According to PBEsol, MgCu2Se2 (P-3m1) has a single-crystal elastic constant C13 of 50.62 GPa, a single-crystal elastic constant C33 of 133.2 GPa, a single-crystal elastic constant C44 of 34.69 GPa, a Voigt-Reuss-Hill Poisson ratio ν$_{VRH}$ of 0.319, a polycrystalline longitudinal elastic wave velocity v$_{l}$ of 4.521 km s⁻¹ and a polycrystalline transverse sound velocity of 2.333 km s⁻¹.